DFT-PBEsol predicts that Ta2TiC2Si (I4mm) (remark: doubtful) has a Drude plasma energy (along c) of 0.807 eV and a resistivity times mean free path, ρλ (along c) of 268.4 10⁻¹⁶ Ω m².
DFT-PBE predicts that tetragonal AlCoCuPt (P4mm) (fixed TiCoCuAl cell) has a Drude plasma energy (along c) of 4.569 eV, a resistivity times mean free path, ρλ (mean over directions) of 9.735 10⁻¹⁶ Ω m², a resistivity times mean free path, ρλ (in the basal plane) of 8.152 10⁻¹⁶ Ω m² and a resistivity times mean free path, ρλ (along c) of 15.92 10⁻¹⁶ Ω m².